Computed values

## MgCuZn₂Se₄ (I4̄2m)
PET-OMat-S (machine-learned potential) results
Voigt–Reuss–Hill shear modulus: 15.41 GPa
polycrystalline Young's modulus (Hill): 42.19 GPa
elastic stiffness constant C11: 65.50 GPa
elastic stiffness constant C12: 46.59 GPa
elastic stiffness constant C13: 47.35 GPa
elastic stiffness constant C33: 68.86 GPa

## CsRbNb₂N₄ (F4̄3m)
PET-OMAD-S (machine-learned potential) results
Voigt–Reuss–Hill shear modulus: 24.13 GPa
polycrystalline Young's modulus (Hill): 66.92 GPa
elastic stiffness constant C11: 117.0 GPa
elastic stiffness constant C12: 88.97 GPa
elastic stiffness constant C44: 34.74 GPa
maximum phonon frequency at Γ (simulation cell): 1069 cm-1

## Mg₃La₂YZn₆In₃ (F222)
MACE-MPA-0 (machine-learned potential) results
Voigt–Reuss–Hill shear modulus: 32.71 GPa
polycrystalline Young's modulus (Hill): 82.96 GPa
maximum phonon frequency at Γ (simulation cell): 244.8 cm-1
alloy formation enthalpy from the F222 parent compounds MgLaZn₂In and MgYZn₂In: 0.955 meV per atom
Hill-averaged Poisson ratio: 0.268
vL (polycrystal): 4.214 km/s

## Ta₄Ru₂NiPdSn₄ (I4̄)
HSE12s results
Voigt–Reuss–Hill shear modulus: 81.14 GPa
polycrystalline Young's modulus (Hill): 211.6 GPa
maximum phonon frequency at Γ (simulation cell): 251.8 cm-1
Hill-averaged Poisson ratio: 0.304
vL (polycrystal): 5.015 km/s
transverse acoustic velocity vT in polycrystalline form: 2.662 km/s

## K2AgCoH6 (P-3m1)
PET-OMat-S (machine-learned potential) results
Voigt–Reuss–Hill shear modulus: 15.79 GPa
polycrystalline Young's modulus (Hill): 39.78 GPa
elastic stiffness constant C11: 42.80 GPa
elastic stiffness constant C12: 14.21 GPa
elastic stiffness constant C13: 6.44 GPa
elastic stiffness constant C33: 130.7 GPa

## Cu₂Si (P6̄2m)
PET-MAD-S 1.6 (machine-learned potential) results
Voigt–Reuss–Hill shear modulus: 37.75 GPa
polycrystalline Young's modulus (Hill): 103.1 GPa
elastic stiffness constant C11: 222.1 GPa
elastic stiffness constant C12: 105.6 GPa
elastic stiffness constant C13: 86.66 GPa
elastic stiffness constant C33: 170.1 GPa

## Bi₂STeCl₂ (P3m1)
PET-OMat-S+D3(BJ) (machine-learned potential) results
Voigt–Reuss–Hill shear modulus: 12.26 GPa
polycrystalline Young's modulus (Hill): 31.32 GPa
elastic stiffness constant C11: 56.50 GPa
elastic stiffness constant C12: 21.06 GPa
elastic stiffness constant C13: 13.49 GPa
elastic stiffness constant C33: 23.89 GPa

## VMnRuCo (F4̄3m)
PET-OMat-S (machine-learned potential) results
Voigt–Reuss–Hill shear modulus: 85.32 GPa
polycrystalline Young's modulus (Hill): 226.5 GPa
elastic stiffness constant C11: 302.1 GPa
elastic stiffness constant C12: 176.7 GPa
elastic stiffness constant C44: 104.9 GPa
Hill-averaged Poisson ratio: 0.327